compound, system, functional, remark, result
α-cristobalite SiO2(101) surface with a single-silanol density of 4.9 nm⁻², "reaction O-SiMe3* + O3 → O-SiMe2(OOOMe)* (oxidant's insertion; following O-H* + SiMe3(NMe2) → O-SiMe3* + HNMe2; the grafted Si is bonded to one O of the surface), slab model with a 1.63 nm² lateral cell", transition-state theory on r2SCAN+rVV10, not checked against measurements; one determinant describes ozone poorly, log10 of the rate constant in s⁻¹ from the adsorbed state at 300 °C 2.5; log10 of the rate constant in s⁻¹ from the adsorbed state at 400 °C 3.8
otherwise clean Si(001)-2×1 with an in-plane strain of +3.0%, "reaction GeH3* → GeH2* + H* (decomposition of an adsorbed fragment; the group's H moves to a surface Si atom that is two bonds from its site, and its Ge atom bonds to a surface Si atom that is bonded to its site) at the two atoms of one dimer (Si-GeH3 and Si-H), slab model with a 2.51 nm² lateral cell", transition-state theory on HSE06-D3(BJ)//r2SCAN+rVV10, r2SCAN+rVV10 missed its lab check on barriers; a bare dimer is flat rather than buckled in some state; on this stretched face a flat dimer may be lower; the path was followed in a higher electronic state, log10[k(400 °C)/s⁻¹] 7.3; log10[k(600 °C)/s⁻¹] 8.4; log10[k(800 °C)/s⁻¹] 9.1; log10[k(1000 °C)/s⁻¹] 9.6